Computed values

We ran GGA-PBEsol on Co4Ni3Ga (space group I4/mmm) (ε_biax = +1% in the (001) plane) and found that its theoretical electronic band gap is 0.00 eV.
When Ta2MnCuPt12 (space group I4/mmm) (ε_biax = +1% in the (001) plane) is calculated with GGA-PBEsol, the mean density of states in a window of roughly ±0.4 eV centred on E_F is 0.622 states/eV per atom, the near-E_F spin polarization is 10.77 %, the largest local magnetic moment (spin contribution) is 3.872 μ_B, the strain energy per atom is 2.837 meV per atom and the mean in-plane stress σ_∥ (positive = tensile) is 2.978 GPa.
When Ag2MgI4 (space group Cmmm) is calculated with GGA-PBEsol, the E_form is -0.73 eV atom⁻¹.
When SnC2N2Se2 (space group P-1) (external pressure of 3 GPa) is calculated with rev-vdW-DF2 (remark: doubtful), the hole conductivity effective mass (directional harmonic mean) is 0.747 m_e.
When Fe2PtAu3Ir2 (space group Pmmm) is calculated with v2-sregTM, the net spin moment is 1.07 μB/atom.
We ran rSCAN on HgGaSbSe (space group R3m) and found that its theoretical electronic band gap is 0.00 eV.
We ran GGA-PBEsol on La2AgAuO4 (space group P-1) (+2% [010] uniaxial strain, lateral dimensions fixed) and found that its conduction-band effective mass is 0.56 m_e.
When TiIrGa (space group P63/mmc) is calculated with GGA-PBEsol, the elastic modulus C33 is 311.9 GPa, the elastic modulus C44 is 26.96 GPa, the Poisson's ratio (Voigt–Reuss–Hill average) is 0.375, the polycrystalline P-wave velocity is 4.834 km s⁻¹, the transverse wave speed c_T in a polycrystalline solid is 2.163 km s⁻¹ and the elastic-constant Debye temperature T_D is 298.3 K.
When Cu2InAlO4 (space group P2/m) (external pressure of 3 GPa) is calculated with GGA-PBEsol (remark: doubtful), the mean electronic dielectric constant ε_∞ is 5.521 and the polarization-averaged long-wavelength refractive index is 2.350.
When Hf3Mn2Ag (space group P4/mmm) (external pressure of 10 GPa) is calculated with HSE06 hybrid DFT, the mean density of states in a window of roughly ±0.2 eV centred on E_F is 0.367 states/eV per atom.
We ran HSE06 hybrid DFT on alpha-quartz silicon dioxide (space group P3221) ([0001], [11-20] shear strain component = +1.5%) and found that its avg. NN distance r_NN is 1.609 Å, its shortest Si–neighbor distance in the first coordination shell is 1.607 Å and its d_max from Si to its first coordination shell is 1.614 Å.
When Ta4Co7Ag (space group R-3m) (-3% [1-100] uniaxial strain, lateral dimensions fixed) is calculated with HSEsol, the theoretical electronic band gap is 0.00 eV.
We ran GGA-PBEsol on Fe4CoIn2 (space group R-3m) and found that its mean density of states in a window of roughly ±0.2 eV centred on E_F is 0.652 states/eV per atom, its near-E_F spin polarization is -19.99 %, its largest local magnetic moment (spin contribution) is 2.424 μ_B, its MAE (positive for easy axis) is -0.016 meV per atom, its magnetocrystalline anisotropy energy per unit volume (positive values favor an easy axis) is -0.190 MJ/m³ and its orbital magnetic moment of the most magnetic element is 0.058 μ_B.
When PdGe (palladium monogermanide) (space group F-43m) is calculated with mBEEF, the theoretical electronic band gap is 0.00 eV.
When MnS2 (space group P-3m1) (+3.6% biaxial strain in the (0001) plane, other dimensions held) is calculated with MVS, the mean density of states in a window of roughly ±0.2 eV centred on E_F is 0.187 states/eV per atom, the mean carrier speed at the Fermi energy is 3.740 10⁵ m/s, the near-E_F spin polarization is 90.98 % and the largest local magnetic moment (spin contribution) is 3.428 μ_B. Experimentally, unstrained MnS2 (Pa-3) has an ordered moment of 5 μB (for Mn, 4.2 K).
When K2CaPbI6 (space group Fm-3m) is calculated with r2SCAN meta-GGA, the median optical excitation energy is 5.997 eV.